{"compound": "MnNi3Te2Se2", "space_group": "Cmm2", "method": "HSE06 hybrid DFT", "computed E_gap [eV]": 0.00}
{"compound": "Mg4IrCu2", "system": "thin film exposing the (0001) face, ca. 14 Å thick, in the ordered crystal's own setting, outermost Mg sites occupied by Al", "method": "WC", "DOS within ~0.2 eV of EF [states/eV per atom]": 0.461}
{"compound": "Ca4RhPd3", "space_group": "P4/mmm", "system": "neutral Rh vacancy, 32-atom cell, from the pure elements", "method": "rev-vdW-DF2", "remark": "doubtful: it includes the strain energy of another functional's geometry", "energy of formation [eV]": 0.06}
{"compound": "CoBiAsO5", "space_group": "P-1", "system": "antimony at the bismuth position (Sb_{Bi}), 1 in every 4 substituted", "method": "r2SCAN meta-GGA", "computed maximum gap around the Fermi energy [eV]": 1.588, "computed energy gap between occupied and unoccupied states [eV]": 1.588}
{"compound": "Pd2NiSn4", "space_group": "R-3m", "system": "antimony at the tin position (Sb_{Sn}) (7-fold site), 1 in every 16 substituted", "method": "PET-OMAD-S (machine-learned potential)", "substitutional energy [eV]": 0.19}
{"compound": "ScIn6AlN8", "space_group": "C2/m", "system": "neutral indium-site vacancy (V_{In}) (site 1 of 3), 32 atoms per supercell, pure elements as reference", "method": "DFT (PBEsol)", "remark": "doubtful", "energy of formation [eV]": 4.69}
{"compound": "Sr8Sb5Te", "space_group": "I-4", "method": "r2SCAN meta-GGA", "unit-cell edge length a [Å]": 9.996, "lattice parameter c [Å]": 10.01}
{"compound": "ordered Sr2.5Ca0.5Zn2", "space_group": "P4/mmm", "system": "(101) slab, film 11.3 angstroms in thickness", "method": "HSE06 hybrid DFT", "work function φ [eV]": 2.96}
{"compound": "PtAu2Zn", "space_group": "I-4m2", "system": "neutral Au vacancy (site 1 of 2), 32-atom cell", "method": "DFT (PBEsol)", "DOS within ~0.4 eV of EF [states/eV per atom]": 0.288}
{"compound": "SrZn3", "space_group": "R-3m", "method": "MACE-MPA-0 (machine-learned potential)", "cell volume per atom [Å³/atom]": 23.5}
{"compound": "CsNaCdO2", "space_group": "C2/c", "method": "r2SCAN meta-GGA", "directional harmonic mean hole mass ⟨1/mh*⟩⁻¹ [mₑ]": 1.594}
{"compound": "Na2GaBO4", "space_group": "I-4", "method": "HSE06 hybrid DFT", "me* [mₑ]": 0.44}